Computed values

InGaZnO4 (P2/m, No. 10), point defect Hf_In, Ga and Zn ordered in rows, charge +1, on the In site with 6 O at 2.17 to 2.23 Å, atom: O with 2 Ga at 1.86 to 2.06 Å and 2 Zn at 2.04 Å, 5.0 Å from the defect by r2SCAN ΔSCF (remark: such values missed their lab check) → O 1s binding energy shift with respect to the corresponding site in the pristine bulk 0.71 eV, O 1s binding energy minus its site-averaged value in the defect-free lattice 0.78 eV, O 1s BE shift due to initial-state effects, relative to the same lattice site in the pristine bulk 0.73 eV, ΔE_B(O 1s) due to final-state effects (vs. the same site in the pristine host) -0.02 eV
hydroxylated α-cristobalite SiO2(101) surface with a single-silanol density of 4.9 OH/nm², etch step (*NH)3SiF + CH3F(g) → (*NH)2SiF2 + *NH(CH3) (CH3F breaking the Si-N back bond; NH in place of three of the site's O neighbours), 1.63 nm² surface cell by ωB97M-V//r2SCAN+rVV10 (remark: not checked against measurements) → adsorption energy of the unreacted molecule (negative = exothermic) -0.38 eV, energy of reaction, separated reactants to product -0.57 eV
Ru(η5-C5H5)2 adsorbed on clean Ru(0001), molecularly adsorbed at 0.99 per nm² by rev-vdW-DF2 (remark: the same calculation in r2SCAN+rVV10 missed its lab check; partly dissociated, with a bond stretched by over 18%; at best metastable, as a reacted form is lower in r2SCAN+rVV10) → E_slab+ads − E_slab − E_ads,free -1.55 eV
amorphous Al2O3 surface bearing 7.2 OH groups per nm², reaction Mo(cht)(CO)3 → Mo(cht)(CO)2* + CO (Mo(cht)(CO)3 = tricarbonyl(cycloheptatriene)molybdenum) at a full inhibitor layer of bis(dimethylamino)dimethylsilane (bound by SiMe2(NMe2)2 + H* → SiC4H12N* + C2H7N; 1.8 per nm²), less one molecule per cell,, 1.11 nm² supercell by r2SCAN+rVV10 (remark: one patch of a glass that a learned potential made; the slab has a lower form) → d_TS(Mo–O), reacting atoms 2.32 angstrom, d_TS(Mo–C), reacting atoms 2.59 angstrom